[r²SCAN with half a core hole] Ga-Zn-O in the amorphous phase (Ga:Zn at. ratio 1:5), O atom (neighbours Zn at 1.96 Å (which has 4 O), Zn at 1.96 Å (4 O), Zn at 2.01 Å (4 O), Zn at 2.02 Å (4 O)), defect-free quenched configuration #7, spectral broadening 1 eV, measured ZnO peak used as the energy calibration standard (remark: not checked against measurements; a learned potential made the glass): oxygen K-edge photoabsorption cross section at peak 1 of 3 = 0.95 Mb, O K-edge XAS peak cross-section (peak 2 of 3) = 0.94 Mb, maximum cross-section of the 3rd of 3 peaks in the O K-edge absorption spectrum = 0.58 Mb
[RPBE//rev-vdW-DF2] elementary step CH3CHCH2* → CH2CHCH2* + H* on the Cl-precovered (5.1 per nm²) Si-terminated IrSi(011) surface, axes b < a < c, supercell area of 1.57 nm² (remark: the layer rearranges into a higher form than its reference, and a lower one may exist): reverse activation barrier from the separately adsorbed products = 0.50 eV, transition-state destabilization relative to the clean surface, both energies referenced to the gas (positive = less stable) = 1.06 eV